crystal & space group & case & theory & result \\
\hline
Cs2SnGeCl2Br4 & Cm & 1 + 1 superlattice & DFT-PBEsol & average distance between Ge and its 3 nearest neighbours 2.548 angstrom; average distance between Sn and its 3 nearest neighbours 2.759 angstrom \\
Ga1 Ge1 Y1 & P2/c & m/n superlattice, m = 2, n = 2 & DFT-r2SCAN & average distance between Ge and its 3 nearest neighbours 2.516 angstrom; average distance between Ga and its 3 nearest neighbours 2.492 angstrom \\
ordered GeS$_{0.25}$Se$_{0.75}$ & Pm & - & r²SCAN+rVV10 & average distance between Ge and its 3 nearest neighbours 2.527 angstrom \\
Ge2 N4 O1 S1 Si2 & Cm & m/n superlattice, m = 2, n = 2 & DFT-HSE06 & average distance between Ge and its 3 nearest neighbours 1.813 angstrom; average distance between Si and its 3 nearest neighbours 1.724 angstrom \\